With rev-vdW-DF2, we obtain for the surface reaction cyclo[C(CCH)CHCH(O)CHCHCH](ads) → cyclo[C(CC)CHCH(O)CHCHCH](ads) + H(ads) on Mo(111) (remark: not checked against measurements) an energy change of the surface reaction, each species adsorbed on its own of -0.55 eV. With RPBE//rev-vdW-DF2, we obtain for surface decomposition of CHNH* to HCN* + H* on the Si termination of TaSi2(10-12) (remark: not checked against measurements) an energy change of the surface reaction, each species adsorbed on its own of 0.02 eV. With r2SCAN+rVV10, we obtain for the reaction O-H* + HfCl4 → O-HfCl3* + HCl at a full inhibitor layer of trimethoxy(propyl)silane (bound by Si(nPr)(OMe)3 + H* → SiC5H13O2* + CH4O; 2.5 per nm²) on amorphous HfO2 with 6.7 OH per 100 Å² of surface (1.19 nm² supercell) (remark: not checked against measurements; one patch of a glass that a learned potential made) a ΔE_rxn (separated reactants → separated products) of 0.11 eV. Calculations on the surface reaction SiCl2_ads → SiCl_ads + Cl_ads on single-crystal Ni(111) with RPBE//rev-vdW-DF2 (remark: not checked against measurements) yield an energy change of the surface reaction, each species adsorbed on its own of -0.43 eV.